DFT results

| Formula | System | Method | Remark | Result |
|---|---|---|---|---|
| oxygen vacancy with 2 incorporated hydrogen atoms near the interface of amorphous HfO$_2$ on amorphous InGa$_3$Zn$_2$O$_8$ | 0.1 Å into the a-HfO$_2$ from interface 2 | r2SCAN meta-GGA | one site in one model; one charge is only metastable; the glass itself may hold the carrier; includes a wider rearrangement of the stack; the same calculation in HSE06 missed its lab check | defect level (+2/0) above E$_V$ of a-InGa$_3$Zn$_2$O$_8$ 2.65 eV |
| V_O plus 2 N replacing 2 neighboring O, near the a-Al$_2$O$_3$/a-InGa$_3$Zn$_2$O$_8$ heterointerface | 0.3 Å into the a-InGa$_3$Zn$_2$O$_8$ from interface 1 | HISS | one site in one model; one charge is only metastable; the same calculation in HSE06 missed its lab check | defect level (0/-1) above E$_V$ of a-InGa$_3$Zn$_2$O$_8$ 4.46 eV; defect level (0/-2) above E$_V$ of a-InGa$_3$Zn$_2$O$_8$ 4.18 eV; defect level (-1/-2) above E$_V$ of a-InGa$_3$Zn$_2$O$_8$ 3.89 eV |